Simulation summary

AsH3 adsorbed on dried a-SiO$_{2}$ with strained, exposed Si sites and 1.4 free OH/nm² (lateral cell area 1.45 nm², under 10 Pa of gas) was studied in transition-state theory on optB88-vdW//r²SCAN+rVV10 (remark: not checked against measurements; one patch of a glass that a learned potential made; the slab has a lower form), where its log10 of the equilibrium site occupancy (fraction of sites) by the intact molecule at 250 °C, neglecting reactions equals -7.9.
the reaction RhCp(CO)* → Rh(CO)* + (Cp)* on Rh(211) was studied in RPBE//rev-vdW-DF2 (remark: the saddle has no imaginary mode on a rigid slab), where its activation energy from the adsorbed reactant equals 0.49 eV.
Within r²SCAN+rVV10, the reaction HBr(g) → HBr(surface, split or whole) on HBr-adsorbed a-InGaZnO$_{4}$ (7.7 HBr/nm², initially bare surface) (cell area 1.16 nm²) (remark: not checked against measurements; a rebuilt layer, which a real surface needn't reach; one patch of a glass that a learned potential made) is found to have an average ΔE of reaction over the coverage range from zero to the present coverage of -1.87 eV and a mean ΔE$_{rxn}$ from 6.0 nm⁻² up to this coverage of -1.11 eV.
Within TASK, YNi2Si2 in I4/mmm (remark: not checked against measurements) is found to have a (ρ₀λ)_a, constant mean free path of 11.7 ×10⁻¹⁶ Ω m², a c-axis ρ₀λ figure of merit in the constant-mean-free-path approximation of 8.55 ×10⁻¹⁶ Ω m² and a ρλ averaged over directions at constant λ of 10.4 ×10⁻¹⁶ Ω m².
Within rev-vdW-DF2, MoH2Cp adsorbed on Si-terminated Mo5Si3(110) is found to have a nearest-neighbour Mo_ads–Si_surf distance of 2.50 Å, a minimum Mo-Mo bond length between adsorbate and surface of 3.05 Å, a nearest-neighbour H_ads–Mo_surf distance of 1.90 Å, a maximum Mo-C bond length within the adsorbate of 2.34 Å, a d(C–C) in the adsorbate of 1.43 Å and an intra-adsorbate Mo–H bond length of 1.86 Å.
Within ωB97M-V/SMD//B3LYP-D4, the aqueous cleavage of the Si-N bond of Si(NH2)2-NH in the ring Si(NH2)2NH(SiH2NH)2 (a cluster model of silicon nitride) by OH⁻ (3 further explicit waters, etchant at 1 mol/L, associative path) (remark: this method missed its lab check; ωB97M-V's Si-N barriers are far below those from measured etch rates) is found to have a gas-phase electronic component of the free-energy barrier at 25 °C of 27.7 kJ/mol, an implicit-solvent correction to the activation free energy at 25 °C of -34.8 kJ/mol, a ZPE contribution to ΔG‡ at 25 °C of 14.8 kJ/mol, a thermal enthalpy contribution to ΔG‡ at 25 °C of -6.7 kJ/mol and a −TΔS contribution to ΔG‡ at 25 °C of 68.3 kJ/mol.
Within ωB97M-V//ωB97X-D3(BJ), gaseous TaCl5(NHMe2) (name: pentachloro(dimethylamine)tantalum) is found to have a Cl 3p AO contribution to the ionized MO (vertical ionization) of 100 % and an rms radius of the hole orbital for vertical ionization of 2.5 Å.
Within rev-vdW-DF2, TiNCl3 adsorbed on N/Ti-terminated TiN(100) is found to have a nearest-neighbour Ti_ads–N_surf distance of 1.99 Å, a minimum Ti-Ti bond length between adsorbate and surface of 2.76 Å, a nearest-neighbour Cl_ads–Ti_surf distance of 2.48 Å, a nearest-neighbour N_ads–Ti_surf distance of 1.83 Å, a maximum Ti-Cl bond length within the adsorbate of 2.57 Å and an intra-adsorbate Ti–N bond length of 1.77 Å.
Within rev-vdW-DF2, the (10-11) surface of Pd2Si in P-62m (outer planes as cut: PdSi/Si/Pd/Pd at depths of 0.0/0.5/0.7/1.2 Å) (remark: not checked against measurements) is found to have a work function φ of 4.92 eV. In the lab, Pd2Si (P-62m) shows a work function of 5.1 eV (approximate mid-value of reported values).
thermal ALD of Al3Ti on Al-terminated Al3Ti(110) from Ti(CH3)2Cp2, then Al(C2H5)3 (doses: 10 Pa for 2 s then 100 Pa for 10 s, with 5 s purges) was studied in a mean-field microkinetic model on rev-vdW-DF2 (worse than guessing on published processes) (remark: this model missed its lab check; the model has no sink for the precursor's carbon, so any that stays limits growth; saturation is unsure, as dense layers rebuild the surface; no growth of Al3Ti, with solid TiC favoured; that may be false, as this functional puts deposition too far uphill), where its net Al growth per cycle at 100 °C equals 0.00 atoms/nm², its net Ti growth per cycle at 100 °C equals 0.00 atoms/nm², its net Al growth per cycle at 200 °C equals 0.00 atoms/nm², its net Ti growth per cycle at 200 °C equals 0.00 atoms/nm², its net Al growth per cycle at 300 °C equals 0.00 atoms/nm² and its net Ti growth per cycle at 300 °C equals 0.00 atoms/nm².
the reaction CH3NC(CH3)NCH* → CH3NC(CH3)NC* + H* on Al/Rh-terminated RhAl(110) was studied in rev-vdW-DF2 (remark: not checked against measurements), where its reaction energy E$_{rxn}$, non-interacting separate adsorbates equals -0.03 eV.
The reaction Cl(g) → Cl(surface) on initially bare Pd(110), after adsorbing 9.3 Cl per nm² (0.86 nm² cell) was studied in r²SCAN+rVV10 (remark: this method missed its lab check; a rebuilt layer, which a real surface needn't reach; its electronic state is in doubt; r2SCAN+rVV10's magnetism here may be an artefact), where its average ΔE of reaction over the coverage range from zero to the present coverage equals -3.05 eV.
Within DD-PBE0 on HSE06 geometries, ruthenium at an interstitial site in baddeleyite-type HfO$_{2}$ (charge +2, spin 1, about Ci symmetry, nucleus: O with 1 Ru at 2.00 Å and 3 Hf at 2.12 to 2.22 Å, 2.0 Å from the atom with the most spin, mean of 2 alike) (remark: the ground state is unsure) is found to have a Fermi contact hyperfine coupling a$_{iso}$ of ¹⁷O of -2.49 MHz, an anisotropic ¹⁷O hyperfine coupling constant b (A∥ = a + 2b) of -2.74 MHz, a ¹⁷O nuclear quadrupole coupling e²Qq/h of -3.26 MHz and an atomic spin population (Voronoi partitioning) of 0.049 electrons.
interstitial O in amorphous In-Ga-Zn oxide (In:Ga:Zn = 2:1:2) (at a site where it rests at charge 0 as a peroxide ion, with O bonded to Ga at 1.88 Å, Zn at 2.01 Å, and O bonded to In at 2.12 Å, Zn at 2.16 Å, In at 2.50 Å) was studied in HSE06 hybrid DFT (remark: a learned potential made the glass; not checked against measurements, and a related check on crystals missed; one site in one model), where its (0/−2) transition level above the valence band equals 1.58 eV.
oxygen vacancy (V_O) close to the interface between amorphous HfO$_{2}$ and amorphous In$_{3}$GaZn$_{2}$O$_{8}$ (2.0 Å into the amorphous In3GaZn2O8 from interface 2, total charge 0, reaction: the O vacancy + H2 → 2 H on its cations) was studied in r2SCAN meta-GGA (remark: one path at one site in one model; the reactants have a lower arrangement; only H's modes are counted, with one too many at the saddle; not checked against measurements), where its zero-point energy of the transition state minus that of the reactant state, with hydrogen equals -0.004 eV, its forward-barrier shift from zero-point motion with deuterium equals -0.003 eV, its zero-point energy correction to the reverse barrier for hydrogen equals -0.004 eV, its ΔZPE‡_rev (D) equals -0.003 eV, its ZPE correction to ΔE$_{rxn}$ with ordinary hydrogen (protium) equals 0.000 eV and its zero-point energy correction to the reaction energy, with deuterium equals 0.000 eV.
Within transition-state theory on rev-vdW-DF2//r²SCAN+rVV10, the reaction SiHCl3(g) → SiCl3* + H* (dissociative adsorption) at the two atoms of one dimer (bare Si and bare Si) on H/Si(001)-(2×1), H-covered everywhere but the reaction site (surface supercell of 2.36 nm²) (remark: r2SCAN+rVV10 missed its lab check on barriers) is found to have a log rate (base 10, s⁻¹ per free site) with the gas at 1 Torr as the initial state, at 400 °C of 0.8, a log rate (base 10, s⁻¹ per free site) with the gas at 1 Torr as the initial state, at 600 °C of 1.0, a log rate (base 10, s⁻¹ per free site) with the gas at 1 Torr as the initial state, at 800 °C of 1.1, a log rate (base 10, s⁻¹ per free site) with the gas at 1 Torr as the initial state, at 1000 °C of 1.2, a log₁₀ of the first-order rate constant for reaction from the adsorbed state, in s⁻¹, at 400 °C of 9.3 and a log₁₀ of the first-order rate constant for reaction from the adsorbed state, in s⁻¹, at 600 °C of 9.9.